{"formula": "bare InP(001)(2×4) mixed-dimer surface", "case": "neutral Si atom on P's site, A = 2.77 nm² per surface cell", "xc": "rev-vdW-DF2//r2SCAN+rVV10", "remark": "r2SCAN+rVV10 missed its lab check; a carrier lies partly on the slab's underside", "segregation energy from the seventh atomic layer to the top atomic layer (negative if favourable) [eV]": -0.20, "segregation energy from the seventh atomic layer to the third atomic layer (negative if favourable) [eV]": -0.22, "segregation energy from the seventh atomic layer to the fifth atomic layer (negative if favourable) [eV]": -0.11}